{"formula": "Ba₂RuBiO₆", "sg": "Fm3̄m", "xc": "DFT-PBEsol", "remark": "not the ground state", "formation enthalpy [eV/atom]": -1.93}